Formula	Symmetry	System	Functional	Calculated band gap [eV]	measured
CaIn2O4	Fd-3m	-3.6% biaxial strain in the (001) plane, other dimensions held	DD-RSH-CAM	5.44	unstrained CaIn2O4 (Pnma): band gap = 3.2 eV (powder, approximate, RuO2-loaded photocatalyst)